Calculated properties

HSE06-D3(BJ)//r²SCAN+rVV10 run on hydroxylated α-cristobalite SiO₂(101) with 4.9 single silanols per nm², reaction O-Zr(NEtMe)3* + NH3 → O-Zr(NH2)(NEtMe)2* + HNEtMe (co-reactant's ligand exchange; following O-H* + Zr(NEtMe)4 → O-Zr(NEtMe)3* + HNEtMe; the grafted Zr is bonded to one O and one OH of the surface), 1.63 nm² surface cell (remark: not checked against measurements) finished: adsorption energy before reaction (negative if bound) = -0.76 eV, reaction energy (from the separated reactants to the separated products) = 0.45 eV, reaction energy (from the separated reactants to the separated products, at the best site found) = -0.06 eV, reaction energy (from the separated reactants to the adsorbed products, before desorption) = -0.30 eV, desorption energy of the gaseous product = 0.76 eV
r²SCAN+rVV10 run on bare p(2×2) reconstruction of Si(100), dimers buckled, reaction AlMe2(OiPr) → AlMe(OiPr)* + Me* (dissociative adsorption), 1.18 nm² surface cell (remark: not checked against measurements) finished: adsorption energy before reaction (negative if bound) = -2.88 eV, reaction energy (from the separated reactants to the product) = -3.48 eV, reaction energy (from the separated reactants to the product, at the best site found) = -3.57 eV